Calculated properties

α-cristobalite SiO2(101) at a hydroxyl coverage of 4.9 nm⁻² (one OH per silanol Si), reaction O-H* + Sn(OMe)4 → O-Sn(OMe)3* + MeOH (first ligand exchange), 1.63 nm² cell; r²SCAN+rVV10; highest occupied level of the slab (after the step, with any gaseous product gone, relative to vacuum): -6.86 eV; lowest unoccupied level of the slab (after the step, with any gaseous product gone, relative to vacuum): -2.84 eV; change in the cell's outward dipole (after the step, with any gaseous product gone, from the surface before the step): 0.35 e Å
β-Si3N4(0001) with NH2 at 6.0 × 10¹⁴ cm⁻² and NH at 6.0 × 10¹⁴ cm⁻², reaction N-H* + B(OiPr)3 → N-B(OiPr)2* + iPrOH (first ligand exchange), 1.50 nm² cell; r²SCAN+rVV10; highest occupied level of the slab (after the step, with any gaseous product gone, relative to vacuum): -4.28 eV; lowest unoccupied level of the slab (after the step, with any gaseous product gone, relative to vacuum): -0.60 eV; change in the cell's outward dipole (after the step, with any gaseous product gone, from the surface before the step): -0.03 e Å
germanium (100)-(2×1) surface whose dimers each carry one OH and one H, with OH always on the same side of the row, etch step (*Ge)2(*GeH)Ge(OH) + HF(g) → (*Ge)2GeF(OH) + *GeH2 (HF breaking the Ge-Ge dimer bond), at the Ge that starts bonded to O at 1.80, Ge at 2.44, Ge at 2.45 and Ge at 2.51 Å, whose 2.51 Å bond breaks, 1.28 nm² cell; r²SCAN+rVV10 (remark: its k-points omit Γ, so the gap may be too wide); highest occupied level of the slab (before the step, relative to vacuum): -5.08 eV; lowest unoccupied level of the slab (before the step, relative to vacuum): -3.68 eV